With r2SCAN+rVV10, we obtain for the reaction Ru(tmm)(CO)3 → Ru(tmm)(CO)2* + CO* (Ru(tmm)(CO)3 = tricarbonyl(trimethylenemethane)ruthenium) at a full inhibitor layer of butylsilane (bound by SiH3(nBu) → SiC4H11* + ½ H2; 5.6 per nm²), less one molecule per cell, on clean TiN (100) facet (1.78 nm² cell) (remark: not checked against measurements) a reaction energy with the products still adsorbed, referenced to the separated reactants of 1.24 eV.

Calculations on the reaction HfCl4 → HfCl3* + Cl* at a full inhibitor layer of (dimethylamino)dimethyl(3,3,3-trifluoropropyl)silane (bound by SiMe2(C2H4CF3)(NMe2) → SiC7H15NF3* + ½ H2; 1.9 per nm²), less one molecule per cell, on clean ruthenium (0001) surface (1.57 nm² cell) with rev-vdW-DF2//r2SCAN+rVV10 (remark: not checked against measurements; the inhibitors move aside, over an unknown barrier) yield a reaction energy with the products still adsorbed, referenced to the separated reactants of -2.64 eV.

Calculations on the reaction C5H7N2* + H2 → IMe + H* at a full inhibitor layer of 1,3-dimethylimidazol-2-ylidene (bound by IMe → C5H7N2* + ½ H2; 3.4 per nm²) on bare Cu(111) (1.48 nm² cell) with RPBE//r2SCAN+rVV10 (remark: r2SCAN+rVV10 missed its lab check on layers' densities and losses) yield a reaction energy with the products still adsorbed, referenced to the separated reactants of -0.63 eV, a net reaction energy with reactants and products at infinite separation of -1.35 eV, an overall energy change from isolated reactants to isolated products (with annealing of the surface) of -1.46 eV and a product desorption energy of -0.72 eV.

With rev-vdW-DF2//r2SCAN+rVV10, we obtain for the reaction [C8H18O3P]* + Mo(CO)6 → [C8H18O3P]Mo(CO)5* + CO at a full inhibitor layer of octylphosphonic acid (bound by OctPO3H2 + OH* → PC8H18O3* + H2O; 4.1 per nm²), less one molecule per cell, on amorphous SiO2 with 4.1×10¹⁴ OH/cm² (1.45 nm² cell) (remark: not checked against measurements; one patch of a glass that a learned potential made; the reference layer relaxed to a lower form; the slab has a lower form) a reaction energy with the products still adsorbed, referenced to the separated reactants of 1.36 eV.

Calculations on the reaction Mo(CO)6 → Mo(CO)6* (between the inhibitors) at a full inhibitor layer of (dimethylamino)dimethyl(octyl)silane (bound by SiMe2(nOct)(NMe2) → SiC11H26N* + CH3*; 1.3 per nm²) on bare W(110) (1.48 nm² cell) with r2SCAN+rVV10 (remark: not checked against measurements; the inhibitors move aside, over an unknown barrier) yield a reaction energy with the products still adsorbed, referenced to the separated reactants of -3.78 eV.

With HSE06-D3(BJ)//r2SCAN+rVV10, we obtain for the reaction [C4H9S]* + Zr(NMe2)4 → NMe2* + [C4H9S]Zr(NMe2)3 (Zr(NMe2)4 = tetrakis(dimethylamido)zirconium) at a full inhibitor layer of butanethiol (bound by BuSH + OH* → C4H9S* + H2O; 3.0 per nm²), less one molecule per cell, on hydroxylated ZrO2(-111) in the monoclinic phase, with 4.5 bridging OH/nm² (1.33 nm² cell) (remark: not checked against measurements) a net reaction energy with reactants and products at infinite separation of 0.60 eV.

With optB88-vdW//r2SCAN+rVV10, we obtain for the reaction O-H* + MoO2Cl2 → O-MoO2Cl* + HCl at a full inhibitor layer of aniline (bound by aniline + NH2* → C6H6N* + NH3; 3.8 per nm²) on monoclinic HfO2(001) after amination to coverages of 3.8 nm⁻² bridging NH2 and 3.8 nm⁻² bridging OH (1.06 nm² cell) (remark: not checked against measurements; other bonds change too; the slab has a lower form) a net reaction energy with reactants and products at infinite separation of 0.24 eV.

Calculations on the reaction Mo(cht)(CO)3 → C10H7MoO3* + H* (by C-H scission, on the surface's metal atoms; Mo(cht)(CO)3 = tricarbonyl(cycloheptatriene)molybdenum) on pristine cubic TaN(100), distorted (1.54 nm² cell) with RPBE//r2SCAN+rVV10 (remark: not checked against measurements; its electronic state is in doubt; the ideal slab's distortion is peculiar to this cell) yield a reaction energy with the products still adsorbed, referenced to the separated reactants of -0.85 eV.